Simulation summary

- CrB-type MnB: HSE06 (remark: doubtful) lowest optical phonon frequency at Γ (imaginary shown as negative) 265.4 cm^-1
- CrFe2ScN (space group P4/mmm): r2SCAN calculated bandgap 0.00 eV